[DFT (PBEsol)] Ni2FeAlC (P4/mmm): electronic density of states near the Fermi level (within about 0.2 eV) = 0.535 states/eV per atom, near-EF spin polarization = 22.90 %, G_Hill = 96.91 GPa, Young's modulus (Voigt–Reuss–Hill average) = 253.1 GPa, elastic stiffness constant C11 = 428.9 GPa, elastic stiffness constant C12 = 133.3 GPa